LaLuO3 (C2/m) | r2SCAN-L (remark: doubtful: it includes the strain energy of another functional's geometry) | energy of mixing from Lu2O3 and La2O3 in the P-3m1 structure 41.02 meV/atom